First-principles data

Task: estimate the rev-vdW-DF2 result for the reaction RhO(hfac)* → RhO* + hfac* on Rh(100) (hfac: hexafluoroacetylacetonate) (remark: an earlier saddle may be higher).
Answer: breaking Rh-O bond distance at the TS 2.98 Å, imaginary frequency of the transition state (magnitude, rigid slab) 4 cm^-1, net atomic Bader charges summed over the adsorbate in the transition state -1.55 e and ΔE_ZPE‡ for the forward reaction -0.03 eV